First-principles data

[r2SCAN+rVV10] Si(100)-(2×1) slab fully Cl-capped at the dimers, one Cl per dimer atom, etch step (*Ge)(*Si)(*SiCl)SiCl + HCl(g) → (*Ge)(*Si)SiCl2 + *SiHCl (HCl breaking the Si-Si dimer bond; Ge in place of one of the site's Si neighbours), periodic surface cell, 1.18 nm² in area: bond length of the newly formed Si–Cl bond in the product state = 2.06 Å, bond length of the newly formed Si–H bond in the product state = 1.50 Å